Simulation summary

crystal, space group, method, formation energy [eV/atom], expt.
Ba2PbO4, I4/mmm, HSE06+D3, -2.14, -
BaB2O4, Imma, r2SCAN, -2.84, -
AcAlGe, P-6m2, r2SCAN, -0.71, -
NiIn2S4, P-3m1, r2SCAN+rVV10, -0.64, -
Ag2NiF8, P-1, r2SCAN+U, -1.49, -
Cs2BaXeO6, Fm-3m, r2SCAN, -0.97, -
V2O5, C2/m, r2SCAN+U, -2.25, V2O5 (Pmmn): formation enthalpy = -1561.5 kJ/mol
Ni2BeSi, P21, PBE, -0.53, -
Y6RuI10, P-1, r2SCAN+rVV10, -1.40, -
NiTeO4, P2_12_12, r2SCAN+U, -1.15, -
NiIrZn2Ge, P3m1, r2SCAN, -0.18, -
Ca2CoOsSi2, P-4m2, r2SCAN, -0.52, -